Calculated properties

| formula | space group | method | result | measured |
|---|---|---|---|---|
| Mg3WO6 | R-3 | r2SCAN+U | electronic permittivity 3.75; lowest optical vibration 101 cm⁻¹; highest vibration at Γ, with the longitudinal shift 862 cm⁻¹ | - |
| α-V2O5 | - | r2SCAN+U | electronic permittivity 4.93; lowest optical vibration at Γ 66 cm⁻¹; highest vibration at Γ, with the longitudinal shift 1110 cm⁻¹; largest principal refractive index 2.41; mean frequency of the polar vibrations 268 cm⁻¹ | electronic permittivity = 4 |
| NaBa4Al2B8O18Br3 | P42nm | r2SCAN0 | electronic permittivity 2.76; lowest optical vibration at Γ 13 cm⁻¹; highest vibration at Γ, with the longitudinal shift 1488 cm⁻¹ | - |
| lime (CaO) | - | r2SCAN0 | electronic permittivity 3.21; lowest optical vibration at Γ 297 cm⁻¹; highest vibration at Γ, with the longitudinal shift 587 cm⁻¹ | electronic permittivity = 3.4 (from n squared) |